Simulation summary

## cubic SrTl (100) on a cubic strontium titanate (100) substrate, coincidence cell 3
r²SCAN+rVV10 results
remark: this method failed a lab check: work of separation
work per unit area to separate the interface into two free surfaces: 2.83 J/m^2

## cubic BaNbO3 (100) on a 3C-Ag (100) substrate
r²SCAN+rVV10 results
work per unit area to separate the interface into two free surfaces: 1.29 J/m^2
minimum atom–atom distance between film and substrate: 2.52 Å
Φ(BaNbO3) − Φ(Ag): -1.83 eV

## α-CaF2 (110) on a monoclinic PbTi3O7 (100) substrate, coincidence cell 3
r²SCAN+rVV10 results
work per unit area to separate the interface into two free surfaces: 1.01 J/m^2
minimum atom–atom distance between film and substrate: 2.06 Å
interface dipole barrier: -0.630 eV

## Fm-3m LiF(100) on Fm-3m Li2O(111), fit 2
r²SCAN+rVV10 results
work per unit area to separate the interface into two free surfaces: 0.533 J/m^2
minimum atom–atom distance between film and substrate: 1.95 Å
interface dipole barrier: 0.300 eV

## cubic zinc sulfide (110) on a cubic lanthanum hafnate (110) substrate
r²SCAN+rVV10 results
work per unit area to separate the interface into two free surfaces: 0.781 J/m^2
minimum atom–atom distance between film and substrate: 1.97 Å
interface dipole barrier: 1.51 eV

## rutile-type ruthenium dioxide (110) on a cubic SrMg (110) substrate
r²SCAN+rVV10 results
work per unit area to separate the interface into two free surfaces: 4.01 J/m^2
minimum atom–atom distance between film and substrate: 1.92 Å
Φ(RuO2) − Φ(SrMg): 2.86 eV

## tetragonal potassium tetrachloropalladate(II) (001) on a rhombohedral alumina (01-12) substrate
r²SCAN+rVV10 results
work per unit area to separate the interface into two free surfaces: 0.355 J/m^2
minimum atom–atom distance between film and substrate: 2.48 Å
interface dipole barrier: -2.94 eV

## cubic barium fluoride (110) on a pyrochlore-type lanthanum zirconate (110) substrate
r²SCAN+rVV10 results
work per unit area to separate the interface into two free surfaces: 0.638 J/m^2
minimum atom–atom distance between film and substrate: 2.25 Å
interface dipole barrier: -0.895 eV

## face-centered cubic platinum (110) on a tetragonal AlInP2 (100) [zincblende (110)] substrate
r²SCAN+rVV10 results
remark: this method failed a lab check: work of separation
work per unit area to separate the interface into two free surfaces: 3.81 J/m^2

## face-centered cubic platinum (111) on an orthorhombic Ag3Sn (100) substrate
r²SCAN+rVV10 results
work per unit area to separate the interface into two free surfaces: 2.99 J/m^2
minimum atom–atom distance between film and substrate: 2.62 Å
Φ(Pt) − Φ(Ag3Sn): 1.32 eV

## Fm-3m Li2O(111) on R-3m Cs2O(0001)
r²SCAN+rVV10 results
work per unit area to separate the interface into two free surfaces: 0.184 J/m^2
minimum atom–atom distance between film and substrate: 2.92 Å
interface dipole barrier: -0.0861 eV

## α-CaF2 (111) on a rhombohedral KLaO2 (0001) substrate
r²SCAN+rVV10 results
work per unit area to separate the interface into two free surfaces: 0.205 J/m^2
minimum atom–atom distance between film and substrate: 2.94 Å
interface dipole barrier: 0.393 eV

## cubic HoTl (100) on a cubic beryllium sulfide (110) substrate
r²SCAN+rVV10 results
remark: this method failed a lab check: work of separation
work per unit area to separate the interface into two free surfaces: 1.39 J/m^2

## Fm-3m Cu(111) on R-3c GaF3(0001), fit 3
r²SCAN+rVV10 results
remark: this method failed a lab check: work of separation
work per unit area to separate the interface into two free surfaces: 1.04 J/m^2

## cubic strontium fluoride (110) on a tetragonal copper gallium diselenide (110) substrate
r²SCAN+rVV10 results
work per unit area to separate the interface into two free surfaces: 0.649 J/m^2
minimum atom–atom distance between film and substrate: 1.90 Å
interface dipole barrier: -2.14 eV

## cubic titanium nitride (100) on a monoclinic yttrium oxyorthogermanate (10-1) substrate
r²SCAN+rVV10 results
remark: this method failed a lab check: work of separation
work per unit area to separate the interface into two free surfaces: 1.06 J/m^2

## hexagonal lanthanum bromide (10-11) on a rhombohedral Bi4Te3 (10-11) substrate
r²SCAN+rVV10 results
work per unit area to separate the interface into two free surfaces: 0.289 J/m^2
minimum atom–atom distance between film and substrate: 3.10 Å
interface dipole barrier: 0.391 eV

## Fm-3m Ir(110) on Fm-3m DyH2(110), fit 3
r²SCAN+rVV10 results
work per unit area to separate the interface into two free surfaces: 4.19 J/m^2
minimum atom–atom distance between film and substrate: 1.68 Å
Φ(Ir) − Φ(DyH2): 3.53 eV

## cubic yttrium oxide (110) on a cubic lead sulfide (110) substrate
r²SCAN+rVV10 results
work per unit area to separate the interface into two free surfaces: 0.812 J/m^2
minimum atom–atom distance between film and substrate: 2.25 Å
interface dipole barrier: -1.03 eV

## cubic hafnium carbide (100) on a hexagonal yttrium disilicide (10-10) substrate
r²SCAN+rVV10 results
work per unit area to separate the interface into two free surfaces: 1.92 J/m^2
minimum atom–atom distance between film and substrate: 1.84 Å
Φ(HfC) − Φ(YSi2): -0.421 eV

## body-centered cubic tungsten (110) on a hexagonal tungsten carbide (10-10) substrate, coincidence cell 3
r²SCAN+rVV10 results
work per unit area to separate the interface into two free surfaces: 6.05 J/m^2
minimum atom–atom distance between film and substrate: 1.99 Å
Φ(W) − Φ(WC): -0.408 eV

## P42/mnm ZnF2(100) on P2/c MgWO4(010), fit 2
r²SCAN+rVV10 results
work per unit area to separate the interface into two free surfaces: 0.778 J/m^2
minimum atom–atom distance between film and substrate: 1.97 Å
interface dipole barrier: 0.676 eV

## cubic lithium telluride (110) on a cubic LuNiSb (110) substrate
r²SCAN+rVV10 results
work per unit area to separate the interface into two free surfaces: 1.37 J/m^2
minimum atom–atom distance between film and substrate: 2.74 Å
interface dipole barrier: -0.841 eV

## platinum (001) coating on niobium pentoxide (100)
r²SCAN+rVV10 results
remark: this method failed a lab check: a work of adhesion's change between two substrates
reversible work per unit area to separate the interface into two free surfaces: 1.16 J/m^2
work of adhesion (capped at twice the metal surface energy): 1.16 J/m^2
contact angle θ: 122 °

## titanium aluminide (101) coating on S-terminated Ti2SC (0001)
r²SCAN+rVV10 results
reversible work per unit area to separate the interface into two free surfaces: 2.90 J/m^2
work of adhesion (capped at twice the metal surface energy): 2.90 J/m^2
contact angle θ: 65.3 °
interfacial distance: 1.90 Å

## P63/mmc Hf(10-10) on P63mc AlN(10-10)
r²SCAN+rVV10 results
remark: this method failed a lab check: work of separation
work per unit area to separate the interface into two free surfaces: 4.06 J/m^2

## rhombohedral potassium lutetium sulfide (0001) on a rhombohedral RbLuS2 (0001) substrate, coincidence cell 2
r²SCAN+rVV10 results
work per unit area to separate the interface into two free surfaces: 1.36 J/m^2
minimum atom–atom distance between film and substrate: 3.20 Å
interface dipole barrier: 0.261 eV

## cubic indium arsenide (110) on an α-BaCu2Se2 (001) substrate
r²SCAN+rVV10 results
work per unit area to separate the interface into two free surfaces: 0.942 J/m^2
minimum atom–atom distance between film and substrate: 2.28 Å
interface dipole barrier: -0.251 eV

## monoclinic lanthanum oxyorthosilicate (010) on a half-Heusler niobium iron antimonide (110) substrate
r²SCAN+rVV10 results
work per unit area to separate the interface into two free surfaces: 1.37 J/m^2
minimum atom–atom distance between film and substrate: 2.01 Å
interface dipole barrier: -1.19 eV

## orthorhombic Cu3Sn (100) on a cubic potassium selenide (111) substrate
r²SCAN+rVV10 results
remark: this method failed a lab check: work of separation
work per unit area to separate the interface into two free surfaces: 0.427 J/m^2

## rhombohedral copper aluminum oxide (01-12) on a cubic lead telluride (100) substrate
r²SCAN+rVV10 results
work per unit area to separate the interface into two free surfaces: 0.503 J/m^2
minimum atom–atom distance between film and substrate: 2.72 Å
interface dipole barrier: -0.133 eV

## orthorhombic antimony trisulfide (100) on a cubic carbon (110) substrate
r²SCAN+rVV10 results
work per unit area to separate the interface into two free surfaces: 1.48 J/m^2
minimum atom–atom distance between film and substrate: 1.92 Å